formula & symmetry & method & result \\
\hline
VCu$_{3}$Se$_{4}$ & P-43m & r2SCAN & rms displacement along one axis at 298 K (Cu) 0.117 Å; rms displacement along one axis at 298 K (V) 0.084 Å; rms displacement along one axis at 298 K (Se) 0.101 Å \\
BaOCNI & Pnma & r2SCAN & rms displacement along one axis at 298 K (Ba) 0.118 Å; rms displacement along one axis at 298 K (C) 0.125 Å; rms displacement along one axis at 298 K (O) 0.147 Å; rms displacement along one axis at 298 K (N) 0.140 Å; rms displacement along one axis at 298 K (I) 0.132 Å \\
Ca2SnTe3 & Immm & r2SCAN+rVV10 & rms displacement along one axis at 298 K (Ca) 0.111 Å; rms displacement along one axis at 298 K (Sn) 0.132 Å; rms displacement along one axis at 298 K (Te) 0.105 Å \\
low-temperature phase BiMn & P6$_{3}$/mmc & r2SCAN & rms displacement along one axis at 298 K (Mn) 0.108 Å; rms displacement along one axis at 298 K (Bi) 0.103 Å \\
AuLaO$_{3}$ & Pbcm & r2SCAN & rms displacement along one axis at 298 K (La) 0.072 Å; rms displacement along one axis at 298 K (Au) 0.068 Å; rms displacement along one axis at 298 K (O) 0.087 Å \\
FeNa$_{2}$F$_{5}$ & C2/c & r2SCAN+U & rms displacement along one axis at 298 K (Na) 0.132 Å; rms displacement along one axis at 298 K (Fe) 0.099 Å; rms displacement along one axis at 298 K (F) 0.139 Å \\
La3ZnO & Imma & r2SCAN+rVV10 & rms displacement along one axis at 298 K (La) 0.121 Å; rms displacement along one axis at 298 K (Zn) 0.141 Å; rms displacement along one axis at 298 K (O) 0.101 Å \\
MgKAs & P4/nmm & r2SCAN+rVV10 & rms displacement along one axis at 298 K (K) 0.138 Å; rms displacement along one axis at 298 K (Mg) 0.104 Å; rms displacement along one axis at 298 K (As) 0.099 Å \\